Compound; Space group; System; Functional; Result
Rb2NbVS4; #187; -; SevenNet-0 (machine-learned potential); "Voigt–Reuss–Hill shear modulus 34.08 GPa; E_Hill 86.07 GPa; single-crystal elastic constant C11 99.99 GPa; single-crystal elastic constant C12 39.97 GPa; single-crystal elastic constant C13 28.41 GPa; single-crystal elastic constant C33 156.9 GPa"
Hf2CrZn; P4/mmm; -; MACE-MPA-0 (machine-learned potential); "Voigt–Reuss–Hill shear modulus 49.40 GPa; E_Hill 128.1 GPa; single-crystal elastic constant C11 171.3 GPa; single-crystal elastic constant C12 62.50 GPa; single-crystal elastic constant C13 84.88 GPa; single-crystal elastic constant C33 135.4 GPa"
RbMg4PAs2; #123; with the lattice vectors of CsMg4PAs2; r²SCAN; "Voigt–Reuss–Hill shear modulus 14.70 GPa; E_Hill 37.12 GPa; single-crystal elastic constant C11 85.06 GPa; single-crystal elastic constant C12 11.67 GPa; single-crystal elastic constant C13 5.14 GPa"
ordered Hf0.5Ti0.5SnS4; #12; -; PET-OMAD-S (machine-learned potential); "Voigt–Reuss–Hill shear modulus 25.59 GPa; E_Hill 63.29 GPa; Poisson's ratio (Voigt–Reuss–Hill average) 0.236; aggregate compressional wave velocity V_P 4.031 km s⁻¹; polycrystalline shear wave velocity 2.369 km s⁻¹; Debye temperature from elastic wave velocities 279.6 K"